{"formula": "a-InGaZnO4", "case": "O atom (of a hydroxyl; neighbours In at 2.19 Å (which has 6 O), In at 2.27 Å (5 O); H at 0.981 Å; 0.98 Å from the defect) at interstitial H (charge -1; as a hydroxyl; nearest metals Ga at 2.4 Å, In at 2.5 Å, In at 2.7 Å, In at 2.9 Å and In at 3.1 Å)", "xc": "r2SCAN", "remark": "such values missed their lab check; a learned potential made the glass; metals trap two of the electrons, and in HSE06 such forms are almost never as stable as charge +1; includes a lasting rearrangement of the glass", "oxygen-17 quadrupolar coupling C_Q [MHz]": -5.43, "electric field gradient asymmetry parameter": 0.51}